According to r2SCAN+U, layered LiCrO2 in R-3m (at 600 K) has a lattice thermal conductivity of 6.4 W/(m K), an isotopically pure lattice thermal conductivity of 6.4 W/(m K), a lattice thermal conductivity in 100 nm grains of 5.8 W/(m K), a lattice thermal diffusivity of 1.5 mm²/s, an isochoric heat capacity of 4.37 MJ/(m³ K) and a heat capacity weighted anharmonic linewidth percent of frequency of 6.8.